At the PET-MAD-S 1.6 (machine-learned potential) level, a (001) slab of Mo2Si6W [Fmmm, orthorhombic] (13.6 Å film) shows a surface energy of 2.1 J/m².
At the HISS+SOC level, H substituting for F in BaSrAg2Te2F2 [P4mm] (1 in 8) shows a calculated widest gap near the Fermi level of 2.516 eV and a calculated gap between filled and empty levels of 2.516 eV.
According to r²SCAN+rVV10, Ni on the Cr site (Ni_{Cr}) in CrGaSe3 [Cc, monoclinic] (1 in 6) has a calculated widest gap near the Fermi level of 0.447 eV and a calculated gap between filled and empty levels of 0.000 eV.
According to DFT-HSE06, a (110) film of PtCuAl (about 8 Å thick, with Co for the outermost Cu) has a net magnetic moment of 0.4 μB per atom.
At the BLYP level, a (110) slab of GeMg4Rh5 [P4/mmm, tetragonal] (8.6 Å film) shows a work function of 3.7 eV.
According to DFT-PBEsol, HfRuSc4 [P4/mmm, tetragonal] has a density of states within about 0.2 eV of the Fermi level of 1.085 states/eV per atom, a shear modulus (Hill average) of 37.42 GPa, a Young's modulus (Hill average) of 96.55 GPa, an elastic constant C11 of 164.2 GPa, an elastic constant C12 of 38.25 GPa and an elastic constant C13 of 51.31 GPa.
At the optB88-vdW level, a (110) slab of CrNNb [P4/nmm, tetragonal] (6.4 Å film) shows a work function of 3.7 eV.
At the PET-OMat-S (machine-learned potential) level, C2PSnTi4 [P-6m2, hexagonal] shows a lowest optical phonon at the zone centre (negative if imaginary) of 99.00 cm⁻¹.
At the DFT-HSE06 level, TaNbSnTe6 [Cm] shows a calculated band gap of 0.0 eV.
According to DFT (LDA), the (110) surface of Ca4PdAg [P4/mcc] (10.4 Å film) has a surface energy of 0.9 J/m².
According to r²SCAN+SOC, Ti5Ta5W2 [C2/m] has a density of states within about 0.4 eV of the Fermi level of 1.272 states/eV per atom.
At the DFT-HSE06 level, a (10-10) slab of Ag2AuGaLa4 [R-3m, rhombohedral] (7.6 Å film) shows a calculated band gap of 0.0 eV.
According to DFT-PBEsol, the (101) surface of InTe [I4/mcm] (10.8 Å film) has a work function of 4.3 eV.
According to DFT-PBEsol, Ge3Si12Sn [P1, triclinic] has a calculated gap between filled and empty levels of 0.000 eV.
According to DFT-HSE06, a (0001) slab of Sm-type lithium (22.3 Å film) (remark: doubtful: it includes the strain energy of another functional's geometry) has a surface energy of 0.5 J/m².
According to DFT-r2SCAN, a neutral K interstitial (K_{i}) in GeKLaSe4 [P21, monoclinic] (28-atom cell, from the pure elements) has a formation energy of -0.2 eV.
According to PBEsol+DMFT, a (11-20) slab of Al4Ir2RhTi [R-3m, rhombohedral] (4.3 Å film) (remark: not the ground state) has a largest lasting moment of a d shell in the paramagnet of 0.190 μB, a largest instantaneous moment of a d shell of 1.558 μB and a mass enhancement of the quasiparticles of 1.085.
According to SevenNet-0 (machine-learned potential), the (100) surface of Mg4Rh3Cu [I4/mmm] (8.7 Å film) has a surface energy of 1.4 J/m².
At the HSE06@PBE level, an ultrathin sheet of Hf2Se6Zr [C2/m, monoclinic] (1 layer) shows an ionization potential of 6.0 eV.
At the HSEsol level, Pd6TaV [P4/mmm, tetragonal] (remark: doubtful: the average over energy may be far from the value at the Fermi level itself, and can even change the other way) shows a spin polarisation near the Fermi level of 58.58 %.
At the DFT-r2SCAN level, a (100) slab of CdMg2Te5Zn2 [I-4m2, tetragonal] (8.9 Å film) shows a calculated smallest direct gap of 2.285 eV.
At the DFT-HSE06 level, a neutral O vacancy (site 3 of 3) in K6Fe2O5 [Cm] (26-atom cell) shows a calculated widest gap near the Fermi level of 1.122 eV, a calculated gap between filled and empty levels of 0.904 eV, a net spin moment of the cell of 0.000 μB and a largest spin moment on one atom of 3.401 μB.
At the DFT (LDA) level, a (001) slab of In2Zr [I41/amd, tetragonal] (20.3 Å film) shows a work function of 4.1 eV.
At the DFT-r2SCAN level, neutral antisite S on the Se sublattice (S_{Se}) (next to 3 Pt) in PtS6Se2Sn3 [P3m1, trigonal] (36-atom cell, from the pure elements) (remark: doubtful: it includes the strain energy of another functional's geometry) shows a formation energy of -0.1 eV.